ωB97M-V/SMD//B3LYP-D4 gives the aqueous cleavage of the Si-N bond of Si(NH2)3-N(SiH3)2 (a cluster model of silicon nitride) by acetic acid (3 further explicit waters, etchant at 1 mol/L, associative path) (remark: this method missed its lab check) a ΔE(IM3, adduct) relative to separated reactants of -97.4 kJ/mol, an electronic energy of TS4 (Si–N bond cleavage) relative to the separated reactants of -16.2 kJ/mol and a relative electronic energy of the product complex (separated reactants set to zero) of -107.9 kJ/mol.